Within r2SCAN meta-GGA, Pb_Bi in Bi2O4Zn (space group C2/m) (substitution level 1/8) (remark: doubtful: the cell's symmetry or starting geometry may have kept it from a lower structure) is found to have a calculated largest eigenvalue gap in the neighborhood of the Fermi level of 2.114 eV and a calculated ε(lowest unoccupied) − ε(highest occupied) of 0.000 eV.
Within r2SCAN meta-GGA, Al2FeMn2Ti2V (space group P-4m2) (remark: doubtful) is found to have a mass density of 5.344 g/cm³, a nearest-neighbor distance averaged over all atoms of 2.632 Å, an average nearest-neighbor distance around Fe (CN = 8) of 2.630 Å and an average nearest-neighbor distance around V (CN = 8) of 2.659 Å.
Within r²SCAN+SOC, Pd3S(100) surface (space group Cmcm) (11.0 Å thick film) (remark: doubtful: it includes the strain energy of another functional's geometry) is found to have a surface energy σ of 1.38 J/m^2.
Within TM, CaH4Pt(100) surface (space group Immm) (11.6 Å thick film) (remark: doubtful: it includes the strain energy of another functional's geometry) is found to have a surface energy σ of 0.71 J/m^2.